We ran BEEF-vdW on rescaled rev-vdW-DF2 geometries on Ta in place of one Ti atom 1.3 Å below the Al-terminated Al3Ti(110) surface (remark: the same calculation in rev-vdW-DF2 missed its lab check on pure metals) and found that its substitution energy (Ta taken from solid Ta, Ti returned to solid Ti) is 0.19 eV and its segregation energy (from the like site 4.0 Å deep, negative if this site is favored) is -0.04 eV.

We ran RPBE on rescaled rev-vdW-DF2 geometries on one aluminum atom incorporated on the silicon sublattice of ScSi at 2.1 Å below the scandium-terminated (010) face (axes c < a < b) (remark: the same calculation in rev-vdW-DF2 missed its lab check on pure metals; run without spin, though it may be magnetic) and found that its substitution energy (Al taken from solid Al, Si returned to solid Si) is 0.72 eV.

We ran DFT-r2SCAN on substitutional yttrium on an tungsten site in a-W2N (averaged over sites) (remark: not checked against measurements; a learned potential made the glass) and found that its substitution energy (against bulk Y and bulk W) is 0.77 eV.

We ran r2SCAN+rVV10 on rescaled rev-vdW-DF2 geometries on Ge in place of one Rh atom 0.7 Å below the stepped Rh(211) surface (remark: the same calculation in rev-vdW-DF2 missed its lab check on pure metals; the slab may have a lower magnetic state) and found that its substitution energy (Ge taken from solid Ge, Rh returned to solid Rh) is -1.92 eV and its segregation energy (from the like site 4.5 Å deep, negative if this site is favored) is -1.27 eV.

We ran RPBE on rescaled rev-vdW-DF2 geometries on Ni/Si-terminated NiSi(111) with one Ni atom 4.0 Å below the surface replaced by Sn (lattice parameters b < a < c) (remark: the same calculation in rev-vdW-DF2 missed its lab check on pure metals; metastable, as a structure with a displaced host atom lies over 1 eV lower) and found that its substitution energy (Sn taken from solid α-Sn, Ni returned to ferromagnetic solid Ni) is 3.76 eV.

When one Cl-for-Si substitution 2.5 Å deep in tetragonal MoSi2(112) with Si termination is calculated with rev-vdW-DF2 (remark: this method missed its lab check on pure metals; metastable, as a structure with a displaced host atom lies lower), the substitution energy (Cl taken from gaseous HCl minus ½ H2, Si returned to solid Si) is 3.30 eV and the segregation energy (from the like site 4.4 Å deep, negative if this site is favored) is -0.22 eV.

When As in place of one Si atom 0.3 Å below the Si-terminated C49-TiSi2(021) surface (axes a < c < b) is calculated with r2SCAN+rVV10 on rescaled rev-vdW-DF2 geometries (remark: the same calculation in rev-vdW-DF2 missed its lab check on pure metals; the real surface would probably be partly covered by its own adatoms), the substitution energy (As taken from gaseous AsH3 minus 3/2 H2, Si returned to solid Si) is -1.71 eV and the segregation energy (from the like site 5.1 Å deep, negative if this site is favored) is -1.33 eV.

When C in place of one Ti atom 1.3 Å below the Al-terminated γ-TiAl(110) surface (indices of the four-atom cell, C relaxes off the site) is calculated with rev-vdW-DF2 (remark: this method missed its lab check on pure metals; metastable, as a structure with a displaced host atom lies lower), the substitution energy (C taken from gaseous CH4 minus 2 H2, Ti returned to solid Ti) is 2.68 eV and the segregation energy (from the like site 4.2 Å deep, negative if this site is favored) is 0.16 eV.

When a single silicon solute atom on a substitutional site 4.6 Å below the (110) surface of tantalum is calculated with RPBE on rescaled rev-vdW-DF2 geometries (remark: the same calculation in rev-vdW-DF2 missed its lab check on pure metals), the substitution energy (Si taken from solid Si, Ta returned to solid Ta) is -0.48 eV.

When S in place of one Si atom 1.4 Å below the Si-terminated MnP-type RhSi(011) surface (axes b < a < c, S relaxes off the site) is calculated with r2SCAN+rVV10 on rescaled rev-vdW-DF2 geometries (remark: the same calculation in rev-vdW-DF2 missed its lab check on pure metals), the substitution energy (S taken from gaseous H2S minus H2, Si returned to solid Si) is 0.71 eV.

When P in place of one Nb atom 0.7 Å below the Si-terminated NbSi2(10-12) surface (P relaxes off the site) is calculated with rev-vdW-DF2 (remark: this method missed its lab check on pure metals), the substitution energy (P taken from gaseous PH3 minus 3/2 H2, Nb returned to solid Nb) is 1.47 eV.

When the Si-terminated CoSi2(111) slab with Cl substituted at one Si site 4.5 Å below the surface is calculated with BEEF-vdW on rescaled rev-vdW-DF2 geometries (remark: the same calculation in rev-vdW-DF2 missed its lab check on pure metals; the thin clean slab is slightly more stable with its upper planes slid), the substitution energy (Cl taken from gaseous HCl minus ½ H2, Si returned to solid Si) is 3.30 eV and the segregation energy (from the like site 6.1 Å deep, negative if this site is favored) is -0.03 eV.

When the Si-terminated TaSi2(10-12) slab with Mg substituted at one Si site 4.2 Å below the surface is calculated with BEEF-vdW on rescaled rev-vdW-DF2 geometries (remark: the same calculation in rev-vdW-DF2 missed its lab check on pure metals), the substitution energy (Mg taken from solid Mg, Si returned to solid Si) is 1.60 eV.

When Ru substituting for one Ni atom 5.2 Å beneath the (100) surface of ferromagnetic Ni is calculated with r2SCAN+rVV10 on rescaled rev-vdW-DF2 geometries (remark: the same calculation in rev-vdW-DF2 missed its lab check on pure metals), the substitution energy (Ru taken from solid Ru, Ni returned to ferromagnetic solid Ni) is 0.42 eV.

When B in place of one N atom 0.8 Å below the N-terminated ε-TaN(10-11) surface is calculated with rev-vdW-DF2 (remark: this method missed its lab check on pure metals), the substitution energy (B taken from gaseous BH3 minus 3/2 H2, N returned to gaseous NH3 minus 3/2 H2) is 0.81 eV and the segregation energy (from the like site 4.8 Å deep, negative if this site is favored) is -0.20 eV.

When the θ-CuAl2(001) slab with one Si atom substituted at the Cu site 3.5 Å below its Al-terminated surface is calculated with rev-vdW-DF2 (remark: this method missed its lab check on pure metals; run without spin, though it may be magnetic), the substitution energy (Si taken from solid Si, Cu returned to solid Cu) is 0.98 eV.